Calculated properties

1. [Co(NH3)3(H2O)3]³⁺ in aqueous solution, octahedral, S = 0: B3LYP-D4/C-PCM with 12 explicit outer waters (remark: a species may have a lower form) dav(Co–N_ammine) 1.936 angstrom, mean bond length ⟨Co–Ow⟩ 1.964 angstrom, number of hydrogen bonds donated to outer-sphere water molecules 10, number of hydrogen bonds donated to the solute by outer-shell water molecules 1